First-principles data

We ran r²SCAN (VASP, on a learned potential's structure, coarse mesh) on a Σ3 (110) twist grain boundary in Mo with C at interstitial site 2 and found that its segregation energy per defect is -1.10 eV and its boundary energy is -0.111 J/m².
When the Mo Σ3(112) GB with S (site 1) and O (site 2) interstitials is calculated with PET-MAD (a learned potential), the segregation energy per defect is -1.77 eV and the excess volume is 1.37 Å.
We ran PET-MAD (a learned potential) on the Σ27(115) boundary of Rh co-doped with H (interstitial site 1) and two F atoms (interstitial site 2 and the large-volume substitutional site) and found that its segregation energy per defect is -1.65 eV, its boundary energy is -2.96 J/m² and its excess volume is 1.56 Å.
When the Ru grain boundary on (11-24) with interstitial hole 3 occupied by S is calculated with r2SCAN, the segregation energy per defect is -2.72 eV, the boundary energy is 0.593 J/m², the excess volume is 0.686 Å and the specific resistance is 0.8583 fΩ m².